Computed values

When orthorhombic CdHg$_2$ZnTe$_4$ [No. 25] is calculated with PBEsol, the lowest optical phonon at the zone centre (negative if imaginary) is 24.11 cm⁻¹.
When hexagonal TiNi$_6$P$_4$ [No. 187] is calculated with SevenNet-l3i5 (machine-learned potential), the lowest optical phonon at the zone centre (negative if imaginary) is 75.23 cm⁻¹.
We ran rVV10 on trigonal ordered WS$_{1.25}$Se$_{0.75}$ [No. 156] (at 1.5 GPa) and found that its lowest optical phonon at the zone centre (negative if imaginary) is 18.50 cm⁻¹.
We ran HSE06 on hexagonal FeB [No. 187] (+2.25% (11$\bar{2}$0) biaxial strain, out-of-plane dimension fixed) and found that its lowest optical phonon at the zone centre (negative if imaginary) is 514.6 cm⁻¹.